hydroxylated α-Al2O3(0001), with 15.3 bridging OH per nm², Co atom (in a molecule with no bond to the surface; bonded to 7 C) of intact adsorbed CoCp(CO)2, coverage 0.73 per nm² | r²SCAN+rVV10 | distance from Co to its nearest bonded C neighbour: 1.71 Å | longest Co–C bond length: 2.10 Å | Δz above the uppermost heavy atom of the adsorbate-free surface: 3.3 Å